Crystal & Symmetry & System & Functional & Remark & Result \\
\hline
boron monoarsenide & F-43m & germanium on the arsenic sublattice at the As-core 90° Shockley partial dislocation, Burgers vector 1/6⟨112⟩, line along ⟨110⟩, glide plane (111), core structure: glide set, with the double-period reconstruction, one defect per 13.5 Å of line & HSE06 on r2SCAN geometries & not checked against measurements & equilibrium charge state q at the dislocation core for EF = E_VBM + 46% of Eg -1 e; stable q (bulk site, EF 46% of the way from VBM to CBM) -1 e \\
adsorbate-free Ir(111) surface & - & ordered monolayer of the phosphonic acid C12H24F3O3P (R-PO(OH)2 → RPO3H* + ½ H2, R = 12,12,12-trifluorododecyl), coverage 3.14 molecules nm⁻², 1 per surface cell & BEEF-vdW on rev-vdW-DF2 geometries & this kind of calculation missed its lab check; such changes were mostly too negative & work-function modification Δϕ due to the coating -1.12 eV \\
one additional S atom incorporated in an amorphous WSi₂ matrix & - & in one cell, at the most stable site, with nearby atoms W 2.34, W 2.40, W 2.40, Si 2.41 Å away & r2SCAN & a most stable site has a host atom moved to another place, and a lower one may have been missed; a learned potential made the glass & lowest of the three local vibrational mode (LVM) frequencies of S in the frozen host 271 cm-1; S vibrational frequency (host atoms fixed, middle of three modes) 358 cm-1; highest of the three S vibrational frequencies with host atoms fixed 396 cm-1 \\
zinc-blende GaAs & F-43m & Ir on Ga's site, charge +1, spin 1/2, about C3v symmetry, nucleus: As with 4 Ga at 2.45 to 2.46 Å, 6.22 Å from the atom with the most spin, mean of 3 alike & r2SCAN on HSE06 geometries & sensitive to the k-mesh; rough, as it's sensitive to the k-mesh & ⁷⁵As nuclear quadrupole coupling constant 11.2 MHz \\
third intermediate in the aqueous cleavage of the Si-N bond of Si(OH)2F-NHSiH3 (a cluster model of silicon nitride) by HF with H3PO4 & - & 3 further explicit waters, etchant at 1 mol/L, its parts already together, associative path; at this point: adduct & B3LYP-D4/C-PCM & - & Si–N(leaving group) distance 1.970 angstrom \\
the reaction H2* → 2 H* on Si-terminated tetragonal WSi2(112) precovered with 7.2 F per nm² & - & 1.24 nm² cell & harmonic transition-state theory on RPBE//rev-vdW-DF2 & the surface itself rearranges; may include a further rebuilding of the surface & log10 k_fwd (s⁻¹) at 200 °C -1.6; log10 k_fwd (s⁻¹) at 300 °C 0.4; log10 k_fwd (s⁻¹) at 400 °C 1.8; common logarithm of the rate constant of the back reaction in s⁻¹ per site, at 300 °C and unit coverages -0.2; log10 of the reactive uptake coefficient at 300 °C, excluding site blocking by the layer -12.5 \\
reaction Ti(N(CH3)2)3(Cp)* + H* → Ti(N(CH3)2)2(Cp)* + HN(CH3)2* on N/Ti-terminated TiN(100) & - & - & optB88-vdW//rev-vdW-DF2 & this method puts whole depositions too far uphill & ΔrE for separately adsorbed species -1.92 eV \\
chlorinated α-Al2O3(0001), with 5.1 terminal Cl and 5.1 bridging OH per nm² & - & Si atom (in C4H12NSi; bonded to 2 H and N, and to 3 O of the surface) of the adsorbed product of the step O-H* + SiH2(NEt2)2 → O-SiH2(NEt2)* + HNEt2, coverage 0.73 per nm² & PBEsol ΔSCF on r2SCAN+rVV10 geometries & its lab check passed, but had no case like this; the product may have lower forms & Si 2p3/2 BE (vs. E_vac of the adsorbate-free surface, one-point calibration to experiment) 108.29 eV \\
amorphous In-Ga-Zn-O (In:Ga:Zn = 2:1:1) & - & O atom (neighbours Ga at 1.80 Å (which has 4 O), In at 2.05 Å (6 O), In at 2.16 Å (6 O); 2.2 Å from the defect) at an O vacancy (charge +2; the missing O was bonded to 1 In and 2 Ga; nearest metals Ga at 2.3 Å, In at 2.5 Å, Ga at 2.6 Å, In at 3.1 Å and In at 3.6 Å) & r2SCAN with a full core hole & such values missed their lab check; a learned potential made the glass & oxygen K-edge absorption threshold shift ΔE relative to the same atom in the absence of the defect 0.08 eV; ΔE_centroid (O K-edge XAS, relative to the same atom without the defect) 0.19 eV \\
ordered inverse spinel dizinc stannate & P4₁22 & palladium-for-tin substitution & HSE06 & - & nearest-neighbor Pd-O distance (charge state +2) 1.98 angstrom; distance of the Pd atom from the lattice site, charge +2 0.15 angstrom; nearest-neighbor Pd-O distance (charge state +1) 1.96 angstrom; distance of the Pd atom from the lattice site, charge +1 0.07 angstrom; nearest-neighbor Pd-O distance (charge state 0) 1.98 angstrom; distance of the Pd atom from the lattice site, charge 0 0.06 angstrom \\
a free-standing (010) film of 2 cation layers cut from polar orthorhombic (Pca21) HfO2 & - & polar axis c, with 2 × (O replaced by 2 F) on each face per 26 Å² cell & HSE06 on r2SCAN+rVV10 geometries & not checked against measurements; the bare film is only metastable; it may have no barrier to the lower form; only metastable & formation energy of the F-substituted slab from the clean slab and HF with loss of H₂O, per O replaced by 2 F (negative if favourable) -2.176 eV; change in ionization potential relative to the bare film (from the bulk VBM, averaged over both surfaces) 2.66 eV \\
reaction Rh(EtCp)(chd)* → Rh(EtCp)* + chd* on Rh(211) precovered with 1.1 (EtCp) per nm² & - & 1.78 nm² cell, chd: 1,3-cyclohexadiene & rev-vdW-DF2 & DFT didn't follow the whole path & d(Rh–C) at the transition state for the bond being cleaved 2.81 angstrom; imaginary frequency of the transition state (magnitude, rigid slab) 30 cm-1; Q_ads^TS (Bader, net) -0.28 e; ZPE(TS) − ZPE(reactant state) -0.04 eV \\